Simulation summary

DFT-HSE06 gives ZrPt5As (space group P4/mmm) a density of states within about 0.4 eV of the Fermi level of 0.296 states/eV per atom.
DFT-r2SCAN gives Cd3NiAu2 (space group P4/mmm, no. 123) a volume of 17 Å³ per atom.
DFT-r2SCAN gives a (110)-oriented MgZrIrAl surface (space group F-43m, no. 216) (film 9.0 angstroms in thickness) a surface energy of 1.7 J/m².
DFT-PBEsol predicts that a (010)-oriented KAuCdS2 surface (space group P2/c, no. 13) (film 21.4 angstroms in thickness) has an ionization potential of 4.9 eV.
mBEEF predicts that a neutral Ni vacancy defect (next to 7 Si and 1 V) in V2CoNi2Si4 (space group P3m1, no. 156) (36 atoms per supercell) (remark: doubtful) has a density of states within about 0.4 eV of the Fermi level of 0.568 states/eV per atom.
DFT-PBEsol predicts that a neutral Ti vacancy defect in WTi2SnS8 (space group C2/m, no. 12) (36-atom simulation cell, with respect to the elemental phases) has a defect formation energy of 6.2 eV.
r2SCAN+D3(BJ) predicts that an O-for-S substitution (site 1 of 2) in tantalum(IV) sulfide (space group R-3m, no. 166) (1/16 substitution) has a lattice constant a of 3.338 Å, a lattice constant c of 36.00 Å, a mean distance from the doped site to its 3 nearest neighbours of 2.079 Å and a change in volume per atom of -1.227 %.
AM05 predicts that a (100)-oriented Ga4NPAs2 surface (space group I-42m, no. 121) (film 13.3 angstroms in thickness) has an electron affinity of 4.4 eV.
DFT-HSE06 predicts that a Pb-for-Sr substitution in tetragonal STO (space group I4/mcm, no. 140) (1/8 substitution) (remark: doubtful: it includes the strain energy of another functional's geometry) has a substitution energy of 4.7 eV.
DFT-HSE06 predicts that MgCdTeSe (space group Cc, no. 9) has a bulk modulus of 43 GPa.
DFT-r2SCAN gives Rh4InSe8 (space group F-43m) an energy of formation of -0.5 eV per atom.
r2SCAN+D3(BJ)+SOC gives a neutral He interstitial defect in LaRu2In2B (space group P4/mmm, no. 123) (24-atom simulation cell, with respect to the elemental phases) (remark: doubtful: it includes the strain energy of another functional's geometry) a defect formation energy of 1.8 eV.
WC gives a neutral Sn vacancy defect (site 1 of 3) in Sn3Si5Ge8 (space group R3m, no. 160) (48 atoms per supercell) a density of states within about 0.4 eV of the Fermi level of 0.155 states/eV per atom.
r2SCAN+SOC gives HoCd2 (space group P6/mmm, no. 191) a computed band gap of 0.0 eV.
HISS predicts that a Sb-for-Se substitution (site 6 of 6) in TiMo2Se6 (space group P3m1, no. 156) (1/24 substitution) has a density of states within about 0.4 eV of the Fermi level of 0.173 states/eV per atom.
HISS predicts that Mg4Sc5Al (space group P4/mmm, no. 123) has a density of states within about 0.2 eV of the Fermi level of 0.630 states/eV per atom.
DFT-PBEsol gives a (100)-oriented slab of MgPt2In (thickness ≈ 8 Å, indexed as {110} in the underlying tetragonal cell, Cd substituted for the outermost In) a mean distance to the nearest neighbour of 2.726 Å, a height between the outermost atoms of 6.830 Å and a distance from a replaced site to the nearest atom of the rest of the film of 2.808 Å.
N12-SX predicts that a (10-10)-oriented slab of PbSnS2 (≈8-Å-thick layer, film plane {211} in the underlying cubic frame, outermost Pb exchanged for Hg) has a computed band gap of 0.7 eV.
DFT-r2SCAN predicts that NbMo (space group Pm-3m, no. 221) has a volume of 17 Å³ per atom.
DFT-HSE06 gives a Mg-for-Be substitution in Sr3BeN2O (space group P4/mmm, no. 123) (1/4 substitution) a computed widest gap near the Fermi level of 1.490 eV and a computed gap between filled and empty levels of 1.490 eV.
DFT-r2SCAN predicts that Sr4Sn2Sb3P (space group Cm) has a volume of 33 Å³ per atom.
TASK predicts that caesium hexafluorobromate (space group R-3, no. 148) has a computed band gap of 4.9 eV.
PET-OMat-S (machine-learned potential) predicts that neutral antisite Cu on the Tl sublattice in CuTl2PbN6O12 (space group Fmmm, no. 69) (44-atom simulation cell, with respect to the elemental phases) has a defect formation energy of 2.1 eV.
DFT-PBEsol gives a neutral Ag-on-In antisite in AgInGa2 (space group P4/mmm) (32-atom cell, from the pure elements) a defect formation energy of 0.2 eV.
r2SCAN+SOC gives ScHf2Zr3N6 (space group C2/m, no. 12) a density of states within about 0.4 eV of the Fermi level of 0.273 states/eV per atom.
DFT-r2SCAN predicts that the (100) surface of Rb2AgVSe4 (space group Fddd) (7.4 Å film) has a surface energy of 0.7 J/m².
LDA+U gives a Zr-for-Nb substitution in NbGaF6 (space group R-3, no. 148) (1/4 substitution) (remark: doubtful: the moment doesn't fit the electron count, so bands are partly filled on this k-mesh) a net spin moment of the cell of 0.863 μB and a largest spin moment on one atom of 0.120 μB.
DFT-r2SCAN gives neutral antisite Be on the W sublattice in Be12W (space group I4/mmm, no. 139) (52 atoms per supercell) a mean outward shift of the defect site's first shell of neighbours of 0.024 Å and a largest shift of a host atom of 0.048 Å.
DFT-r2SCAN predicts that a neutral In vacancy (site 1 of 4) in RhIn5 (space group Pmma) (24-atom cell) has a density of states within about 0.4 eV of the Fermi level of 0.417 states/eV per atom.
RS-DDH predicts that a neutral Rb vacancy defect in Rb2LiInF6 (space group Fm-3m, no. 225) (40 atoms per supercell) (remark: doubtful: the k-mesh, or the interpolation on it, may be too coarse) has a computed widest gap near the Fermi level of 9.163 eV and a computed gap between filled and empty levels of 0.000 eV.
DFT-PBEsol gives a (110)-oriented AuGa surface (space group Pnma, no. 62) (film 7.8 angstroms in thickness) a work function of 4.4 eV.
DFT-HSE06 gives a (001)-oriented Ti2VSi6 surface (space group C222, no. 21) (film 12.9 angstroms in thickness) a work function of 3.6 eV.